orthorhombic HfZrTi2N4 (Cmmm), Pb replacing Hf (Pb_Hf), on 1 of 4 sublattice sites by MACE-MPA-0 (machine-learned potential) -> energy of substitution 7.72 eV
monoclinic ZrPt3Si4 (Pm), Ge replacing Si (Ge_Si) (site 3 of 4), on 1 of 16 sublattice sites by DFT (PBE) -> energy of substitution 0.15 eV